Computed values

At the r2SCAN+SOC + Boltzmann transport with a constant mean free path level, Chevrel-phase YMo6S8 (r2SCAN-relaxed structure) (remark: the same calculation in r2SCAN missed its lab check; so anisotropic that a polycrystal's value can lie far from the mean) shows an ordinary RH at 295 K (H ∥ a, low-field limit, negative if electron-like) of 11.3 ×10⁻¹⁰ m³/C, a normal Hall coefficient at 295 K in a weak magnetic field parallel to c (negative for n-type conduction) of 28.0 ×10⁻¹⁰ m³/C and a directionally averaged low-field Hall coefficient R0 at T = 295 K of 16.9 ×10⁻¹⁰ m³/C.